When HfSn2SiO8 (Pmm2) is calculated with r2SCAN-L (remark: doubtful: it includes the strain energy of another functional's geometry), the energy relative to the Immm ordering is 19.17 meV atom⁻¹. When Al3Se2S (C2/m) (C2/m-ordered) is calculated with LDA (remark: doubtful: it includes the strain energy of another functional's geometry), the energy relative to the Immm ordering is 0.621 meV atom⁻¹. When Li2RuO3 (C2/c) (C2 configuration, 56% heteroatomic pairs) is calculated with LDA (remark: doubtful: it includes the strain energy of another functional's geometry), the energy relative to the Immm ordering is 0.927 meV atom⁻¹. We ran revPBE0 on BaSr2S3 (C2/m) (remark: doubtful: it includes the strain energy of another functional's geometry) and found that its energy relative to the Immm ordering is -2.738 meV atom⁻¹. When MoWTl2O8 (Cmmm) is calculated with PET-OMat-S (machine-learned potential), the energy relative to the Immm ordering is -2.887 meV atom⁻¹. When Eu2SnSeTe2 (Imm2) is calculated with r2SCAN (remark: doubtful: it includes the strain energy of another functional's geometry), the energy relative to the Immm ordering is 3.058 meV atom⁻¹. We ran r2SCANh on Ba2SrO3 (C2/m) (C2-ordered) (remark: doubtful: it includes the strain energy of another functional's geometry) and found that its energy relative to the Immm ordering is -0.599 meV atom⁻¹. When In2GaSb3 (C2/m) (C2/m-ordered) is calculated with PET-MAD-S 1.6 (machine-learned potential) (remark: doubtful), the energy relative to the Immm ordering is -3.163 meV atom⁻¹.